{"formula": "O/TiN(111) (1 ML in bulk-continuation N sites, 1/3 of the O present as OH)", "case": "surface O atom (bonded to 3 Ti; 0.1 Å below the adsorbate-free surface's top heavy atom) beside reacted 1,3-dimethylimidazol-2-ylidene (turned into C5H9N2 (with H from the slab, with no bond to the surface)), adsorption density 1.08 nm⁻²", "xc": "r²SCAN ΔSCF on r²SCAN+rVV10 geometries", "remark": "its lab check passed, but had no case like this; an idealized termination; other products may be lower; the hole is probably overscreened in this small cell", "O 1s core-level binding energy relative to EF (calibrated against one experimental peak) [eV]": 530.11}
{"formula": "a-In-Ga-Zn-O (In:Ga:Zn = 3:1:1) containing an H_i defect", "case": "independent structural model 8 with 168 atoms", "xc": "DD-PBE0 + transition-state theory with r²SCAN prefactors", "remark": "a learned potential made the glass; the activation energy is too high, to judge by measurements", "activation energy of the defect's diffusivity at charge +1, 100 to 400 °C [eV]": 1.48, "log10 of the diffusion prefactor in cm²/s (charge +1, 100 to 400 °C)": -0.4}
{"formula": "CO adsorbed on Co/Si-terminated CoSi(100)", "xc": "detailed balance with unit sticking on rev-vdW-DF2", "remark": "this method missed its lab check on binding energies", "log10 of the desorption rate constant in s⁻¹ at 200 °C": -5.6, "log10 of the desorption rate constant in s⁻¹ at 300 °C": -1.9, "log10 of the desorption rate constant in s⁻¹ at 400 °C": 0.6}
{"formula": "Ir(111) with a quarter monolayer of O adsorbed at fcc hollows in a (2×2) pattern", "case": "F atom (in C4F5; bonded to C; F-C 1.37 Å; one of 4 alike) of reacted hexafluorobutadiene (split into F (on Ir) and C4F5 (on Ir and O)), adsorption density 0.98 nm⁻²", "xc": "RPBE ΔSCF on r²SCAN+rVV10 geometries", "remark": "its lab check passed, but had no case like this; other products may be lower", "F 1s core-level binding energy relative to EF (calibrated against one experimental peak) [eV]": 685.18}
{"formula": "anatase (TiO2)", "case": "Mn substitutional on Ti", "xc": "DD-RSH-CAM", "remark": "less sure for a partly filled d or f shell; this method missed its lab check", "charge-state transition level (1+/0) referenced to the VBM [eV]": 1.47, "charge-state transition level (1+/0) under the CBM [eV]": 3.19, "charge-state transition level (0/1-) referenced to the VBM [eV]": 2.01, "charge-state transition level (0/1-) under the CBM [eV]": 2.65}
{"formula": "Al monovacancy on C2/m CuAl(110) with Al termination", "case": "ideal cleavage, energetically preferred termination, indexed in the cell with β = 125°", "xc": "DFT (r2SCAN)", "remark": "not checked against measurements; a lower form of the defect may exist; this ideal face wouldn't be stable in equilibrium; the path runs obliquely to this direction", "Vineyard frequency prefactor, hop along [1-10] [THz]": 46, "TS imaginary frequency, magnitude, [1-10] direction [THz]": 2.1}
{"formula": "atomic nitrogen incorporated interstitially just below the Al-terminated (001) facet of θ-CuAl2", "case": "least strongly bound atom of the N adlayer (9.6 nm⁻², 7 per cell), lowest-energy site at a depth of up to 2.15 Å, other adatoms remaining on the surface", "xc": "r²SCAN+rVV10 on rescaled rev-vdW-DF2 geometries", "remark": "the same calculation in rev-vdW-DF2 missed its lab check on pure metals; the layer reconstructs the surface, and other reconstructions may be lower; a whole plane shifted sideways, so it may depend on the slab's size; metastable, as a structure with another adatom moved lies lower; reference state: metastable, as a structure with another adatom moved lies lower", "relative energy vs. surface N [eV]": -0.61}
{"formula": "H_O (one H on an O site) in amorphous In-Ga-Zn oxide with In:Ga:Zn = 1:4:1", "case": "site mean", "xc": "HISS + transition-state theory with r²SCAN prefactors", "remark": "a learned potential made the glass; not checked against measurements", "log10 k_hop(100 °C) in s⁻¹, minimum-Ea transfer of H from a metal cation to a lattice oxygen giving OH, charge state +1": -6.3, "log10 k_hop(250 °C) in s⁻¹, minimum-Ea transfer of H from a metal cation to a lattice oxygen giving OH, charge state +1": -0.8, "log10 k_hop(400 °C) in s⁻¹, minimum-Ea transfer of H from a metal cation to a lattice oxygen giving OH, charge state +1": 2.3}
{"formula": "gaseous AlF(OH)", "case": "name: fluoro(hydroxo)aluminium", "xc": "PBE0-D3(BJ)//ωB97X-D3(BJ)", "remark": "not checked against measurements", "IE_v [eV]": 8.96, "adiabatic ionisation potential (AIP) [eV]": 8.06, "vertical electron affinity (VEA) [eV]": 1.33, "adiabatic EA [eV]": 1.58, "vertical detachment energy of the anion [eV]": 1.87}
{"formula": "bare W(110)", "case": "reaction Si(nBu)(OH)3 → Si(nBu)(OH)2* + OH* (Si(nBu)(OH)3 = butyltrihydroxysilane), 1.13 nm² cell", "xc": "optB88-vdW//r²SCAN+rVV10", "remark": "not checked against measurements", "ΔE, separated reactants → adsorbed products, annealed surface [eV]": -2.34}
{"formula": "ordered In0.125Al0.875N", "sg": "No. 8", "case": "W substitutional on In, ordered alloy, μ(W) = -1.09 eV, μ(In) = 0 eV, with μ = 0 for each pure element", "xc": "r²SCAN with HSE06 band edges", "remark": "an unsure finite-size correction; not checked against measurements", "defect formation energy ΔHD,q (q = +3, EF = EV) [eV]": -4.21}
{"formula": "zinc-blende GaAs", "sg": "F-43m", "case": "B on Ga's site next to interstitial H, charge 0, C3v symmetry, atom: the defect's H, with 1 B as neighbours", "xc": "DFT (r2SCAN)", "on-site force constant along the stiffest axis (all other atoms fixed) [eV/Å²]": 14.3, "self-force constant along the middle principal axis with the rest of the lattice frozen [eV/Å²]": 2.17, "on-site IFC (softest axis, other atoms fixed) [eV/Å²]": 2.17, "harmonic zero-point energy difference (H minus D) [meV]": 62}
{"formula": "an isolated pair of neutral Si and Bi atoms", "case": "lowest electronic state found, classical scattering by the repulsive part of the potential, by centre-of-mass energy", "xc": "scalar-relativistic CCSD(T)", "remark": "not checked against measurements", "σMT(E = 100 eV) [Å²]": 4.38, "σMT(E = 300 eV) [Å²]": 2.67, "σMT(E = 1000 eV) [Å²]": 1.42}
{"formula": "gas-phase formation of SiH3SiCl3 and SiH3Cl from SiCl4 and Si2H6 by silylation", "xc": "r²SCAN-D4//ωB97X-D3(BJ)", "remark": "not checked against measurements", "enthalpy of activation at 298 K (singlet pathway, from separated reactants) [kJ/mol]": 249.4}
{"formula": "c-Si", "case": "H–Pt defect pair (H_i–Pt_Si), charge 0, spin 1/2, about Cs symmetry, nucleus: Si with 4 Si at 2.36 to 2.38 Å, 3.89 Å from the atom with the most spin, mean of 2 alike", "xc": "PBEsol on HSE06 geometries", "site spin magnetisation (Voronoi-cell integration) [electrons]": 0.020}
{"formula": "non-defect Ga-O bond near the interface of a-InGaZnO4 covered by a-Al2O3", "case": "2.3 Å into the amorphous InGaZnO4 from interface 1, total charge 0, reaction: among the atoms of Ga-O + HF, a step that breaks Ga-O and O-H and forms O-H", "xc": "hybrid DFT (HSE06)", "remark": "one path at one site in one model; not checked against measurements", "ΔE = E_final − E_initial [eV]": -0.23}
{"formula": "Mo atom dissolved interstitially in amorphous Ti37Al27C36", "case": "optimized from starting points in the largest free-volume pockets, avg. over sites", "xc": "PBEsol on r²SCAN geometries", "remark": "the same calculation in r2SCAN missed its lab check; a learned potential made the glass; single hops understate the barrier to diffusion", "activation energy of the lowest-barrier elementary jump [eV]": 1.67, "saddle-point energy of the lowest-barrier hop relative to bulk Mo [eV]": 1.76}
{"formula": "Y2Ni2Ga", "sg": "No. 71", "case": "crystal structure from r²SCAN, cell edges a, b, c in order of increasing length", "xc": "r²SCAN + Boltzmann transport with a constant relaxation time", "remark": "this method missed its lab check on Hall coefficients for a constant mean free path; a component's sign depends on the scattering that is assumed; so anisotropic that a polycrystal's value can lie far from the mean", "ordinary low-field Hall coefficient RH for B ∥ a at 295 K (negative for electrons) [×10⁻¹⁰ m³/C]": -0.648, "weak-field ordinary Hall coefficient at 295 K with the magnetic field along the b axis [×10⁻¹⁰ m³/C]": 3.81, "initial slope dρ_H/dB of the ordinary Hall resistivity at 295 K for B ∥ c (negative if electron-like) [×10⁻¹⁰ m³/C]": 3.74, "295 K ordinary Hall coeff. (low field, avg. over directions, − for electrons, + for holes) [×10⁻¹⁰ m³/C]": 2.30}
{"formula": "dissociation of adsorbed RuH2 into adsorbed RuH and adsorbed H on the Ru/Si-terminated (110) surface of CsCl-type RuSi", "xc": "optB88-vdW//rev-vdW-DF2", "remark": "this method puts whole depositions too far uphill", "reaction energy relative to isolated adsorbed species, without coadsorbate interactions [eV]": 0.39}
{"formula": "wurtzite Ga0.75Sc0.25N with La on 8.33% of the cation sites", "case": "stress-free, one quasi-random Ga32Sc12La4N48 cell, uniform polarization reversal through the layered hexagonal structure", "xc": "HSE06 on r²SCAN+rVV10 geometries", "calculated VBM–CBM gap (at the transition state) [eV]": 2.41}
{"formula": "a-SiO2 slab with 4.1 surface OH per nm²", "case": "RuO4 adsorbed on a full inhibitor layer of methanesulfonic acid (bound by MeSO3H + OH* → CH3SO3* + H2O; 3.4 per nm²), supercell area 1.45 nm², p_gas = 10 Pa", "xc": "transition-state theory on HSE06-D3(BJ)//r²SCAN+rVV10", "remark": "not checked against measurements; one patch of a glass that a learned potential made; the slab has a lower form; with estimated vibrations", "log10 of the equilibrium site occupancy (fraction of sites) by the intact molecule at 250 °C, neglecting reactions": -6.7}
{"formula": "sphalerite-type Al0.83Sc0.17N with Y occupying 2.08% of the cation sublattice", "case": "zero pressure, one Al39Sc8YN48 SQS", "xc": "HSE06 on r²SCAN+rVV10 geometries", "remark": "not checked against measurements", "energy above the wurtzite phase [meV per formula unit]": 80.6}
{"formula": "a-InGaZnO4 (cooling rate 3 K/ps)", "case": "16 O atoms (those within 4 Å of the defect) at an O vacancy holding one H (charge -1; as H on metal; the missing O was bonded to 1 In, 1 Ga and 2 Zn; nearest metals Zn at 1.6 Å, Zn at 1.9 Å, Ga at 2.2 Å, In at 2.6 Å and Ga at 3.0 Å)", "xc": "DFT (r2SCAN)", "remark": "not checked against measurements; a learned potential made the glass; metals trap two of the electrons, and in HSE06 such forms are almost never as stable as charge +1; without the cell's charged background, about 0.2 eV higher per unit of positive charge", "average initial-state O 1s core-level binding energy shift relative to the same atoms in the defect-free structure [eV]": 0.04}
{"formula": "one K atom on free-standing monolayer 1T-PtS2 with two S vacancies, one in each face and as close as they can be", "xc": "RPBE on r²SCAN+rVV10 geometries", "remark": "not checked against measurements; the empty opening is metastable", "energy barrier for passing through the monolayer from the landing site [eV]": 3.93}
{"formula": "gaseous Te(CF3)Cl⁻", "case": "doublet, anion of: chloro(trifluoromethyl)tellurium", "xc": "ωB97X-D3(BJ)", "Te–C interatomic distance [Å]": 2.203, "Te–Cl interatomic distance [Å]": 2.732, "angle C-Te-Cl [°]": 141}
{"formula": "In substituting for one Mo atom 4.0 Å beneath the stepped Mo(321) surface", "xc": "r²SCAN+rVV10 on rescaled rev-vdW-DF2 geometries", "remark": "the same calculation in rev-vdW-DF2 missed its lab check on pure metals", "substitution energy E_sub with InH3 gas minus 3/2 H2 as the In reservoir and solid Mo as the Mo reservoir [eV]": -1.16}
{"formula": "one K atom on a free-standing 1H-MoSe2 sheet with an isolated Mo vacancy", "xc": "HSE06+rVV10 on r²SCAN+rVV10 geometries", "remark": "the same calculation in r2SCAN+rVV10 missed its lab check", "adsorption energy at the most stable site, relative to the isolated atom (positive = bound) [eV]": 2.95, "transition-state energy for penetration relative to the free atom [eV]": -0.72, "energy of the lowest-energy site referenced to the adatom on the pristine sheet [eV]": -1.37, "energy at the through-sheet saddle point with respect to an adatom on the defect-free sheet [eV]": 0.86}
{"formula": "substitutionally doped TiO2 (α-PbO2 prototype, 8 formula units) with Sb occupying 1 of the Ti sites and N occupying 1 of the O sites", "case": "lowest-energy configuration found, zero stress, space group P1", "xc": "HSE06 on r²SCAN+rVV10 geometries", "remark": "not checked against measurements; the α-PbO2-type cell's phonons weren't tested", "calculated VBM–CBM gap [eV]": 3.01}
{"formula": "single Au adatom on monolayer MoS2", "xc": "HSE06//r²SCAN+rVV10", "remark": "the same calculation in r2SCAN+rVV10 missed its lab check on barriers", "lowest-barrier direction's hop activation energy [eV]": 0.070}
{"formula": "interstitial N in the subsurface of Si-terminated TaSi2(10-12)", "case": "energetically most favourable site 2.15–4.3 Å into the slab, at 1.0 N atoms per square nanometre", "xc": "rev-vdW-DF2", "remark": "this method missed its lab check on pure metals", "E_abs = E(host + N) − E(host) − [E(NH3, gas) − 3/2 E(H2, gas)] [eV]": 2.04, "relative energy vs. surface N [eV]": 2.61}
{"formula": "Ru(CH2C(CH)CH2)(CO)3(ads) on RuAl(100) (Al termination)", "xc": "RPBE//rev-vdW-DF2", "remark": "the same calculation in rev-vdW-DF2 missed its lab check", "formation energy w.r.t. Ru(s) + CH4(g) + H2O(g) + H2(g) [eV]": 9.55}
{"formula": "NO adlayer on the Ni/Si-terminated NiSi(010) surface (b < a < c)", "case": "periodic surface cell of 1.16 square nanometres", "xc": "harmonic free energies on optB88-vdW//rev-vdW-DF2", "remark": "not checked against measurements; rough, and ignores reactions", "equilibrium coverage at 300 °C and 10 Pa NO [per nm²]": 5.2, "equilibrium coverage at 400 °C and 10 Pa NO [per nm²]": 4.3}